In1 P1 Se2 Zn2 (Imm2) by r2SCAN+rVV10 -> net magnetic moment 0.00 μB/atom
(331) zinc-blende CdSe surface by r2SCAN (remark: may be polar) -> surface energy 0.53 J/m2
antifluorite Mg2Ge by r2SCAN -> formation energy -0.35 eV/atom; vs experiment: formation enthalpy -114 kJ/mol
Heusler Fe2TiSn (Fm-3m) by r2SCAN -> formation energy -0.12 eV/atom
O2 Pd1 (Pnma) by r2SCAN+rVV10 -> volume 10.8 Å³/atom
Co1 Ni4 (I4/m) by r2SCAN -> net magnetic moment 0.95 μB/atom
alpha-NbO2 (I4_1/a) by DD-RSH-CAM with spin-orbit coupling -> computed band gap 1.54 eV; vs experiment: band gap 0.88 eV
Au4 Mg3 Ta3 W2 (P4/mmm) by r2SCAN -> density 14.08 g/cm³, energy above competing phases 48 meV/atom, cohesive energy 5.21 eV/atom, states at Fermi level 0.47 per eV per atom
Mg4 O5 Zn1 (I4/m) by r2SCAN -> shear modulus 120 GPa, Young's modulus 293 GPa
Pt3 Sc2 Si2 (Pbam) by linear response in r2SCAN -> electron-phonon coupling λ 0.15
Ni4 P1 Si3 (Pm) by r2SCAN -> volume 11.9 Å³/atom
Ga7 N8 Sc1 (Cm) by r2SCAN -> electronic permittivity 5.61, lowest optical vibration at Γ 135 cm⁻¹, highest vibration at Γ, with the longitudinal shift 740 cm⁻¹, mean frequency of the polar vibrations 531 cm⁻¹